First-principles data

VTlF6 (space group #166) was studied in WC, where its CBM effective mass equals 3.40 m_0.

Zn2BeCaS4 (space group #156) was studied in GGA-PBEsol, where its CBM effective mass equals 0.27 m_0.

Bi3SbSe4Te2 (space group #8) was studied in r2SCAN+D3(BJ), where its CBM effective mass equals 0.18 m_0.

Within rVV10, Ca4I5Cl3 (space group #8) (remark: doubtful) is found to have a CBM effective mass of 1.04 m_0.